* GdMn2H6 in F-43m: r2SCAN meta-GGA frequency of the highest optical mode at q = 0 neglecting LO–TO splitting 1740 cm-1, frequency of the lowest-lying optical mode 109 cm-1, in-phase vibration frequency of H and its periodic replicas 1149 cm-1
* rhombohedral NaGeBr3 in R-3: r2SCAN meta-GGA frequency of the highest optical mode at q = 0 neglecting LO–TO splitting 212 cm-1, position of the strongest Raman peak between 120 and 400 cm⁻¹ 179 cm-1, absolute Raman efficiency of the dominant line in the 120–400 cm⁻¹ window 777.2 10⁻⁹ per cm and steradian, total Raman efficiency S_tot in the 120–400 cm⁻¹ window without LO lines 1291.2 10⁻⁹ per cm and steradian, peak area of the strongest Raman mode in the 120–400 cm⁻¹ region normalized to the area of the entire spectrum 25 %
* rhombohedral KTa(PO4)2 in R-3: r2SCAN meta-GGA frequency of the highest optical mode at q = 0 neglecting LO–TO splitting 1295 cm-1, position of the strongest Raman peak between 120 and 400 cm⁻¹ 374 cm-1, absolute Raman efficiency of the dominant line in the 120–400 cm⁻¹ window 122.9 10⁻⁹ per cm and steradian, total Raman efficiency S_tot in the 120–400 cm⁻¹ window without LO lines 161.5 10⁻⁹ per cm and steradian, peak area of the strongest Raman mode in the 120–400 cm⁻¹ region normalized to the area of the entire spectrum 31 %
* tetragonal SrAg2P2 in I4/mmm: r2SCAN meta-GGA frequency of the highest optical mode at q = 0 neglecting LO–TO splitting 359 cm-1, frequency of the lowest-lying optical mode 16 cm-1, in-phase vibration frequency of Sr and its periodic replicas 101 cm-1
* Rb2LiAlF6 in Fm-3m: r2SCAN meta-GGA frequency of the highest optical mode at q = 0 neglecting LO–TO splitting 544 cm-1, frequency ω of the phonon with the highest infrared intensity 544 cm-1, relative contribution of the strongest band to the total infrared intensity 38 %, integrated intensity of the strongest infrared band 992 km/mol per formula unit, total IR intensity per unit volume 20.01 km/mol per Å³
* orthorhombic Sr3Hf2(CN2)7 in C2221: r2SCAN meta-GGA frequency of the highest optical mode at q = 0 neglecting LO–TO splitting 2253 cm-1, wavenumber of the most intense infrared band in the 1800–2500 cm⁻¹ region 2076 cm-1, fraction of the full-spectrum IR intensity in the strongest line between 1800 and 2500 cm⁻¹ 37 %, band strength A of the most intense infrared absorption within 1800–2500 cm⁻¹ 17920 km/mol per formula unit, summed intensity of all IR-active modes within 1800–2500 cm⁻¹ per unit volume 89.96 km/mol per Å³
* orthorhombic CaClF3 in Amm2: r2SCAN meta-GGA frequency of the highest optical mode at q = 0 neglecting LO–TO splitting 491 cm-1, position of the strongest Raman peak between 120 and 400 cm⁻¹ 162 cm-1, absolute Raman efficiency of the dominant line in the 120–400 cm⁻¹ window 102.4 10⁻⁹ per cm and steradian, total Raman efficiency S_tot in the 120–400 cm⁻¹ window without LO lines 139.1 10⁻⁹ per cm and steradian, peak area of the strongest Raman mode in the 120–400 cm⁻¹ region normalized to the area of the entire spectrum 24 %
* Li2YP2 in I4/mmm: r2SCAN meta-GGA frequency of the highest optical mode at q = 0 neglecting LO–TO splitting 468 cm-1, frequency of the lowest-lying optical mode 139 cm-1, root mean square phonon frequency ω_rms 289 cm-1
* Li2ZnSi2 in I41/amd: r2SCAN meta-GGA frequency of the highest optical mode at q = 0 neglecting LO–TO splitting 439 cm-1, frequency of the lowest-lying optical mode 111 cm-1, root mean square phonon frequency ω_rms 287 cm-1
* trigonal NiSi6 in P-3m1: r2SCAN meta-GGA frequency of the highest optical mode at q = 0 neglecting LO–TO splitting 507 cm-1, frequency of the lowest-lying optical mode 44 cm-1, root mean square phonon frequency ω_rms 311 cm-1
* orthorhombic LiTi4Si4 in Immm: r2SCAN meta-GGA frequency of the highest optical mode at q = 0 neglecting LO–TO splitting 585 cm-1, frequency of the lowest-lying optical mode 84 cm-1, root mean square phonon frequency ω_rms 305 cm-1
* monoclinic Cs2GeOSe2 in C2/m: r2SCAN+rVV10 frequency of the highest optical mode at q = 0 neglecting LO–TO splitting 646 cm-1, position of the strongest Raman peak between 120 and 400 cm⁻¹ 198 cm-1, absolute Raman efficiency of the dominant line in the 120–400 cm⁻¹ window 348.6 10⁻⁹ per cm and steradian, total Raman efficiency S_tot in the 120–400 cm⁻¹ window without LO lines 436.0 10⁻⁹ per cm and steradian, peak area of the strongest Raman mode in the 120–400 cm⁻¹ region normalized to the area of the entire spectrum 43 %
* ilmenite sodium niobium oxide: r2SCAN meta-GGA frequency of the highest optical mode at q = 0 neglecting LO–TO splitting 795 cm-1, position of the strongest Raman peak between 700 and 1400 cm⁻¹ 729 cm-1, absolute Raman efficiency of the dominant line in the 700–1400 cm⁻¹ window 396.4 10⁻⁹ per cm and steradian, total Raman efficiency S_tot in the 700–1400 cm⁻¹ window without LO lines 396.4 10⁻⁹ per cm and steradian, peak area of the strongest Raman mode in the 700–1400 cm⁻¹ region normalized to the area of the entire spectrum 43 %
* tetragonal TiTaH4 in I41/amd: r2SCAN meta-GGA frequency of the highest optical mode at q = 0 neglecting LO–TO splitting 1495 cm-1, frequency of the lowest-lying optical mode 127 cm-1, in-phase vibration frequency of H and its periodic replicas 1278 cm-1
* monoclinic NaSbO2 (sodium metaantimonite) in Cc: r2SCAN meta-GGA frequency of the highest optical mode at q = 0 neglecting LO–TO splitting 697 cm-1, ν (strongest Raman line) 482 cm-1, Raman scattering efficiency of the strongest peak above 50 cm⁻¹ 104.3 10⁻⁹ per cm and steradian, total Raman scattering efficiency above 50 cm⁻¹ (excluding LO modes) 523.2 10⁻⁹ per cm and steradian, contribution of the strongest Raman mode to the total peak area above 50 cm⁻¹ (without longitudinal optical modes) 20 %
* rhombohedral RbK(IO3)2 in R3: r2SCAN meta-GGA frequency of the highest optical mode at q = 0 neglecting LO–TO splitting 798 cm-1, position of the strongest Raman peak between 700 and 1400 cm⁻¹ 777 cm-1, absolute Raman efficiency of the dominant line in the 700–1400 cm⁻¹ window 425.0 10⁻⁹ per cm and steradian, total Raman efficiency S_tot in the 700–1400 cm⁻¹ window without LO lines 551.6 10⁻⁹ per cm and steradian, peak area of the strongest Raman mode in the 700–1400 cm⁻¹ region normalized to the area of the entire spectrum 35 %
* Rb3GaTe3 in P63/m: r2SCAN meta-GGA frequency of the highest optical mode at q = 0 neglecting LO–TO splitting 242 cm-1, frequency ω of the phonon with the highest infrared intensity 242 cm-1, relative contribution of the strongest band to the total infrared intensity 53 %, integrated intensity of the strongest infrared band 264 km/mol per formula unit, total IR intensity per unit volume 1.43 km/mol per Å³
* monoclinic La3B2N3 in P2/m: r2SCAN meta-GGA frequency of the highest optical mode at q = 0 neglecting LO–TO splitting 1192 cm-1, frequency of the lowest-lying optical mode 82 cm-1, root mean square phonon frequency ω_rms 508 cm-1
* orthorhombic BaNiO2 in Cmcm: r2SCAN+U frequency of the highest optical mode at q = 0 neglecting LO–TO splitting 600 cm-1, ν (strongest Raman line) 343 cm-1, Raman scattering efficiency of the strongest peak above 50 cm⁻¹ 948.1 10⁻⁹ per cm and steradian, total Raman scattering efficiency above 50 cm⁻¹ (excluding LO modes) 1573.5 10⁻⁹ per cm and steradian, contribution of the strongest Raman mode to the total peak area above 50 cm⁻¹ (without longitudinal optical modes) 60 %
* cubic Li2CuIn in F-43m: r2SCAN meta-GGA frequency of the highest optical mode at q = 0 neglecting LO–TO splitting 390 cm-1, frequency of the lowest-lying optical mode 134 cm-1, root mean square phonon frequency ω_rms 248 cm-1
* SrTi3Sn5 in P6/mmm: r2SCAN meta-GGA frequency of the highest optical mode at q = 0 neglecting LO–TO splitting 275 cm-1, frequency of the lowest-lying optical mode 58 cm-1, in-phase vibration frequency of Sr and its periodic replicas 79 cm-1
* rhombohedral BiAlF6 in R-3: r2SCAN+rVV10 frequency of the highest optical mode at q = 0 neglecting LO–TO splitting 591 cm-1, position of the strongest Raman peak between 120 and 400 cm⁻¹ 235 cm-1, absolute Raman efficiency of the dominant line in the 120–400 cm⁻¹ window 61.3 10⁻⁹ per cm and steradian, total Raman efficiency S_tot in the 120–400 cm⁻¹ window without LO lines 104.4 10⁻⁹ per cm and steradian, peak area of the strongest Raman mode in the 120–400 cm⁻¹ region normalized to the area of the entire spectrum 58 %
* ThC4 in P-3m1: r2SCAN meta-GGA frequency of the highest optical mode at q = 0 neglecting LO–TO splitting 1457 cm-1, frequency of the lowest-lying optical mode 54 cm-1, root mean square phonon frequency ω_rms 793 cm-1
* Li5PdCuSi2 in P3m1: r2SCAN meta-GGA frequency of the highest optical mode at q = 0 neglecting LO–TO splitting 447 cm-1, frequency of the lowest-lying optical mode 80 cm-1, root mean square phonon frequency ω_rms 295 cm-1